First-principles data

At the B3LYP level, PdZn8In7P8S8 (R3m, no. 160) shows a density of 4.26 g/cm³ and an energy above competing phases of 127 meV/atom.
According to r2SCAN+rVV10, Hf4ON (P2/m, no. 10) has a density of 13.60 g/cm³, an energy above competing phases of 22 meV/atom, a cohesive energy of 7.41 eV/atom and a states at Fermi level of 0.39 per eV per atom.
According to DFT (r2SCAN), PrAgSn (P63mc, no. 186) has a density of 7.87 g/cm³, an energy above competing phases of -59 meV/atom and a states at Fermi level of 0.13 per eV per atom.
At the r2SCAN+rVV10 level, HoCoGa3Ge (I4/mmm, no. 139) shows a density of 8.53 g/cm³, an energy above competing phases of 125 meV/atom and a states at Fermi level of 0.34 per eV per atom.
According to DFT (r2SCAN), La2O2Se (P-3m1) has a density of 6.20 g/cm³, an energy above competing phases of -116 meV/atom and a cohesive energy of 6.61 eV/atom.
According to DFT (r2SCAN), CaAs2O6 (P-31m, no. 162) has a density of 4.59 g/cm³, an energy above competing phases of -73 meV/atom and a cohesive energy of 4.70 eV/atom.
At the optB86b-vdW level, 1T-tantalum(IV) sulfide shows a density of 7.07 g/cm³, an energy above competing phases of 20 meV/atom and a states at Fermi level of 0.50 per eV per atom. When TaS2 (P-3m1) is measured, the density is 7.1 g/cm³ (1s, pycnometry).
At the r2SCAN+D4 level, 1T-niobium(IV) telluride (P-3m1, no. 164) shows a density of 6.98 g/cm³, an energy above competing phases of 31 meV/atom and a states at Fermi level of 0.56 per eV per atom. Measurements on NbTe2 (C2/m) find a density of 7.62 g/cm³.
At the DFT (r2SCAN) level, Li2Sc3Pt3 (P63/mcm, no. 193) shows a density of 8.54 g/cm³, an energy above competing phases of 29 meV/atom, a cohesive energy of 5.01 eV/atom and a states at Fermi level of 0.52 per eV per atom.
At the DFT (r2SCAN) level, orthorhombic yttrium nickelate shows a density of 6.18 g/cm³ and an energy above competing phases of -52 meV/atom.
According to r2SCAN+U, Na2Ni3O5 (C2/m, no. 12) has a density of 5.23 g/cm³, an energy above competing phases of 42 meV/atom and a states at Fermi level of 0.19 per eV per atom.
According to DFT (r2SCAN), NaNbO2 (P63/mmc, no. 194) has a density of 5.64 g/cm³, an energy above competing phases of -88 meV/atom and a cohesive energy of 5.76 eV/atom.